Calculated properties

* cubic yttrium manganese gallium oxide YMn₃Ga₄O₁₂ in Im-3: DFT (r2SCAN) (remark: not the ground state; doubtful) CBM effective mass 7.17 m_e
* trigonal cesium strontium bismuth bromide CsSrBiBr₆ in P312: HISS CBM effective mass 0.96 m_e
* monoclinic SrV₂O₆ (strontium metavanadate) in C2/c: DFT (PBEsol) CBM effective mass 2.43 m_e
* orthorhombic Ba₂SrCaP₂O in Immm: LMBJ CBM effective mass 0.36 m_e
* monoclinic ordered Sn₁.₅Si₀.₅GeN₄ in Cm: DFT (PBEsol) CBM effective mass 0.16 m_e
* tetragonal Pb₃Sn₂SeTe₄ in I4/mmm: HISS CBM effective mass 0.17 m_e
* trigonal BaTa₂O₆ (barium metatantalate) in P-31m: GAM (remark: doubtful) CBM effective mass 7.70 m_e
* GeC in Cmc21: DFT (r2SCAN) (remark: doubtful) CBM effective mass 0.39 m_e